Computed values

Si: silicon with 2 Sb added and 1 Si removed, in charge state +1, structure 3c2259 | PBEsol | net change in energy since the start 0.16 eV